MgAl2O4(100) with a Mo(110) overlayer, coincidence cell 2 | r2SCAN+rVV10 | shortest distance across 2.09 Å
SrBi2Ta2O9(100) with a CaF2(110) overlayer, coincidence cell 2 | r2SCAN+rVV10 | shortest distance across 2.21 Å